Q: What does ωB97X-D3(BJ) give for the encounter complex of Co(acac)2 and (CH3)2NNH2 prior to gas-phase protonolysis of an acac ligand, forming Co(CH3N(CH3)NH)(acac) + Hacac (quartet; Hacac: acetylacetone (enol), acac: acetylacetonate)?
A: The Co–O distance (bond broken in the reaction) is 2.00 Å, the Mayer bond order (MBO) of the Co–O bond cleaved during the reaction is 0.88, the H–N distance (bond broken in the reaction) is 1.02 Å, the Mayer bond order (MBO) of the H–N bond cleaved during the reaction is 0.97, the cobalt–nitrogen distance for the bond that the reaction forms is 2.14 Å and the Mayer bond order of the new Co–N bond made by the reaction is 0.36.

Task: estimate the HSE06 (partly with r²SCAN force constants) + T-matrix and Boltzmann transport result for interstitial N in bixbyite In2O3 (space group Ia-3) (charge +3, no free-carrier scattering) (remark: the same calculation in r2SCAN missed its lab check on dopants that give free carriers; the defect's scattering is probably a little low; rough, as an atom is too loosely held to be harmonic).
Answer: phononic thermal conductivity at 300 K with 1 × 10¹⁷ defects per cubic centimeter 12.8 W/(m K), lattice component of the thermal conductivity at 300 K with 1 × 10¹⁸ defects per cm³ 12.7 W/(m K), lattice thermal conductivity at 300 K for a defect concentration of 1 × 10¹⁹ cm⁻³ 12.2 W/(m K) and lattice thermal conductivity κL (300 K, 1e20 defects/cm³) 9.59 W/(m K)

Q: What does r²SCAN+rVV10 give for perovskite-phase CaTiO3 with Nd occupying 3 of the Ca sites and Al occupying 3 of the Ti sites in 8 formula units (one quasi-random cell, stress-free, space group P1) (remark: not checked against measurements)?
A: The effective coordination number (ECN) of neodymium is 8.9, the maximum deviation of neodymium from its ideal crystallographic position is 0.20 Å, the avg. bond distance for Ti is 1.942 Å, the minimum first-shell bond length R_min of Ti is 1.872 Å, the effective coordination number (ECN) of titanium is 5.9 and the maximum deviation of titanium from its ideal crystallographic position is 0.09 Å.

Task: estimate the rev-vdW-DF2 result for a bilayer of GaSe-type Ga2SSe (Se-Ga-Ga-S from the bottom) on ZrS2 midway between AbC AbbA and AbC BccB stacking (sites lettered from the bottom, anions in capitals, strained to a common lattice) (remark: not checked against measurements).
Answer: electrostatic potential of the top vacuum region relative to the bottom one -145.3 mV

Q: What does RPBE//rev-vdW-DF2 give for the reaction CH3CH(CH3)OH* → CH3CH(CH3)O* + H* on Mo(110) precovered with 5.3 I per nm² (1.12 nm² cell)?
A: The change in apparent activation energy relative to the clean surface, both measured from the gas phase is 0.80 eV.

Task: estimate the binary-encounter-Bethe (BEB) theory on G0W0 levels//ωB97X-D3(BJ) result for gaseous AlMe(vinyl) (name: methyl(vinyl)aluminium) (remark: not checked against measurements).
Answer: total ionization cross section at an incident electron energy of 50 eV 12.1 Å², total ionization cross section at an incident electron energy of 70 eV 12.3 Å², total ionization cross section at an incident electron energy of 100 eV 11.6 Å², total ionization cross section at an incident electron energy of 200 eV 8.74 Å², total ionization cross section at an incident electron energy of 500 eV 4.95 Å² and total ionization cross section at an incident electron energy of 1000 eV 2.96 Å²

Q: What does r²SCAN+rVV10 give for the reaction SiH3CH3(g) → SiH3* + CH3* (dissociative adsorption; SiH3 goes to the Sn atom and CH3 to the Ge atom) at neighbouring atoms of two dimers in one row (bare Ge and bare Sn) on otherwise H-covered Ge(001)-2×1 (2.56 nm² cell)?
A: The zero-point vibrational energy (ZPVE) correction to the barrier height, measured from the adsorbed state is -0.01 eV, the ZPE(TS) − ZPE(separated reactants) is 0.01 eV, the zero-point correction to E_ads before reaction is 0.02 eV and the zero-point vibrational energy (ZPVE) correction to the reaction energy of the product relative to the separated reactants is 0.02 eV.

Task: estimate the ωB97M-V/SMD//B3LYP-D4 result for H3PO4-induced splitting of ZrF3-OZr(OH)3 (ZrO2 model cluster) at its Zr–O bond under aqueous conditions (3 further explicit waters, etchant at 1 mol/L, a second alternative to the lowest path found, a path on which the metal first binds the new group) (remark: this method missed its lab check; the metal has fewer neighbors than in many solids, so may react far more easily than its film; the metal may hold too few waters; ωB97M-V's barriers on metals are below measured ones; forms with a further bridge, which can be much lower, were left out).
Answer: Gibbs free energy of activation ΔG‡ at 25 °C for the greatest climb from the reactants or any previously reached minimum 49.3 kJ mol⁻¹

Q: What does CCSD(T)//ωB97X-D3(BJ) give for dissociative electron ionisation of an isolated Co(CO)2(NO)(PH3) molecule into Co(CO)(NO)(PH3)⁺, neutral CO and 2 outgoing electrons (remark: not checked against measurements; some of this molecule's thresholds have a large triples correction)?
A: The reaction threshold energy from thermochemistry at 0 K is 8.78 eV.

Q: What does HSE06 give for near-interface oxygen vacancy in a-La2O3/a-HfO2 (5.8 Å into the amorphous La2O3 from interface 2, at a site bonded to 4 La) (remark: one site in one model; shallow levels aren't counted; includes a wider rearrangement of the stack; a lower structure may be missing)?
A: The stable charge state at the VBM of amorphous La2O3 is 2 e and the equilibrium defect charge in the n-type limit, EF = EC of amorphous La2O3 is 0.00 e.

Q: What does r²SCAN with HSE06 band edges give for a Pd dopant on a Si site (Pd_{Si}) in hafnon (hafnium(IV) silicate) (remark: such peaks were too low in GaN)?
A: The emission peak energy for radiative hole capture in charge state -2 is 2.86 eV.

Task: estimate the LAK on r²SCAN geometries result for an H atom (of a hydroxyl; nearest O at 0.981 and 1.98 Å; its O has In at 2.26 Å (which has 6 O), In at 2.28 Å (7 O), In at 2.39 Å (6 O), In at 2.54 Å (6 O)) at interstitial H (charge +1; as a hydroxyl; nearest metals In at 2.6 Å, In at 2.7 Å, In at 2.7 Å, Ga at 2.8 Å and In at 3.0 Å) in a-InGaZnO (In:Ga:Zn = 3:2:1) (remark: such values missed their lab check, which had only other elements; a learned potential made the glass).
Answer: ²H quadrupole coupling C_Q (eQV_zz/h) 0.250 MHz and asymmetry ηQ of the quadrupole coupling tensor 0.06

Task: estimate the ωB97M-V/C-PCM//B3LYP-D4 result for the aqueous cleavage of the Si-Si bond of SiH-Si at a corner of a ten-atom cage cut from silicon and capped with H, as on a (111) face (a cluster model of silicon) by OH⁻ with N(CH3)4⁺ (3 further explicit waters, etchant at 1 mol/L, its parts already together, associative path) (remark: this method missed its lab check; the change with temperature is unreliable).
Answer: log10 of the reaction rate per bond in 1/s from the Eyring equation at 80 °C with the preassociated etchant complex at 1 M 4.6

Task: estimate the LDA result for a bilayer of WSiGeN4 (N-Ge-N-W-N-Si-N from the bottom) on MoSi2N4 sliding from AbBcBbA BcCaCcB to AbBcBbA CaAbAaC stacking (sites lettered from the bottom, anions in capitals, strained to a common lattice) (remark: not checked against measurements; the LDA lacks long-range dispersion).
Answer: interlayer binding energy (in AbBcBbA BcCaCcB stacking) 9.90 meV/Å²

Q: What does HSE06 give for a complex of the F interstitial and a F dopant on an O site (F_{i}–F_{O}) in monoclinic zirconium(IV) oxide (space group P21/c) (charge +1, spin 1/2, on the O site with 3 Zr at a mean 2.09 Å, about C1 symmetry, nucleus: Zr with 7 O at 2.06 to 2.32 Å and 1 F at 2.18 Å, 2.24 Å from the atom with the most spin)?
A: The quadrupole interaction constant eQV_zz/h for zirconium-91 is -26.8 MHz, the asymmetry of the EFG tensor is 0.80, the local spin population from Voronoi analysis is -0.005 electrons, the s-orbital spin population in the atom's PAW sphere is -0.001 electrons and the Nd↑ − Nd↓ in the atom's PAW sphere is -0.005 electrons.

Q: What does r²SCAN give for hafnium(IV) oxide (space group Pca21) (polar orthorhombic structure, axes b < c < a, in shear on (110) along [001], other stresses relaxed)?
A: The Cauchy shear stress at 1.4% shear strain is 1.38 GPa, the Cauchy shear stress at 3.5% shear strain is 3.41 GPa, the Cauchy shear stress at 5.2% shear strain is 5.00 GPa, the Cauchy shear stress at 6.1% shear strain is 5.72 GPa, the Cauchy shear stress at 7% shear strain is 6.38 GPa and the Cauchy shear stress at 8.8% shear strain is 7.24 GPa.